RbKH2I4 (I222, no. 23)
functional: HISS
remark: doubtful
CBM effective mass: 0.31 m_0

LaAgOSe (P4/nmm, no. 129)
functional: r²SCAN+D3(BJ)-ATM
CBM effective mass: 0.30 m_0

Na4InI5 (Immm)
functional: r²SCAN+D4
remark: doubtful
CBM effective mass: 0.34 m_0

KMgBiCl6 (P312)
functional: r²SCAN+D3(BJ)-ATM
CBM effective mass: 1.33 m_0

TlK2InCl4 (P2/m, no. 10)
functional: DFT (LDA)
CBM effective mass: 0.43 m_0

Y4Te3SeF4 (Cm, no. 8)
functional: DFT (r2SCAN)
remark: doubtful
CBM effective mass: 0.48 m_0

Ca2SrBr6 (P-62m)
functional: DFT-PBEsol
CBM effective mass: 0.50 m_0

LaAlTa2O8 (Cmmm)
functional: MS1
remark: doubtful
CBM effective mass: 8.80 m_0

MgSeO4 (I-4)
functional: TASK
CBM effective mass: 0.99 m_0

CuAl3As2Se2 (P-4m2)
functional: DFT (r2SCAN)
remark: doubtful
CBM effective mass: 0.44 m_0

MgBiSbF8 (Cm, no. 8)
functional: HSE06+D3(BJ)
CBM effective mass: 1.72 m_0

La2S2HF (P-6m2)
functional: DFT (r2SCAN)
CBM effective mass: 0.48 m_0

ZrSn2SiO8 (Cmm2, no. 35)
functional: DFT (LDA)
CBM effective mass: 0.34 m_0

Ba2HgAsSb (P21/m)
functional: TASK
CBM effective mass: 0.25 m_0

barium indate (C2/m, no. 12)
functional: r²SCAN+D3(BJ)-ATM
CBM effective mass: 0.33 m_0

Ga7N3SbAs3 (R3, no. 146)
functional: DFT-PBEsol
remark: doubtful: the gap is so narrow that the bands may be inverted
CBM effective mass: 0.03 m_0

Na2ThSnS4 (P2/m, no. 10)
functional: r²SCAN+SOC
CBM effective mass: 0.98 m_0

Rb3TaTeSePo2 (Cm, no. 8)
functional: WC
CBM effective mass: 0.90 m_0

HfTiN2Br2 (P2/m)
functional: HSE06+D3(BJ)
CBM effective mass: 1.10 m_0

Ca3MgPNI2 (Pm, no. 6)
functional: DFT (r2SCAN)
CBM effective mass: 0.50 m_0

NaLiSe (F-43m, no. 216)
functional: DFT-PBEsol
CBM effective mass: 0.25 m_0

Cd4Hg2S3TeSe2 (Cm, no. 8)
functional: DFT (r2SCAN)
remark: doubtful: the gap is so narrow that the bands may be inverted
CBM effective mass: 0.06 m_0

Ga2Al2As3Sb (Fmm2)
functional: DFT (r2SCAN)
CBM effective mass: 0.15 m_0

Tl2SeI4 (I4/mmm, no. 139)
functional: DFT-PBEsol
CBM effective mass: 0.39 m_0

NbRuBi (F-43m)
functional: rSCAN
CBM effective mass: 0.32 m_0

Li2Ga2Se3S (C2, no. 5)
functional: TASK
CBM effective mass: 0.48 m_0

Y5LiS8 (I-4, no. 82)
functional: DFT-PBEsol
CBM effective mass: 0.55 m_0

In2Ga2SbAs3 (Cm, no. 8)
functional: HSEsol+SOC
CBM effective mass: 0.03 m_0

Sr4SbPBr2 (I-4m2, no. 119)
functional: DFT (LDA)
CBM effective mass: 0.34 m_0

Na2SnGeI6 (R3)
functional: DFT-PBEsol
remark: doubtful
CBM effective mass: 0.43 m_0

HgZn2SeTe2 (Imm2, no. 44)
functional: GLLB-SC
CBM effective mass: 0.06 m_0

NaCuAl2Se4 (I-4, no. 82)
functional: DFT (r2SCAN)
CBM effective mass: 0.19 m_0